Calculated properties

r2SCAN gives Ca₃Al₂ intermetallic [C2/c] an elastic stiffness C46 of 2.5 GPa. r²SCAN+U gives Cu₂(SeO₃)₂·H₂O [P2₁/c] an E_f of -0.94 eV atom⁻¹. r2SCAN predicts that BaIn4Sn3 [P4/mmm] has a 5s orbital population per Sn atom (occupied states) of 1.4, a tin 5s band centre (filled states only, Fermi level at zero) of -7.49 eV, a 5p orbital population per Sn atom (occupied states) of 2.8 and a tin 5p band centre (filled states only, Fermi level at zero) of -3.07 eV. r2SCAN gives Na3CeY2S6 [C2/m] a mean atomic volume of 23.4 Å^3/atom.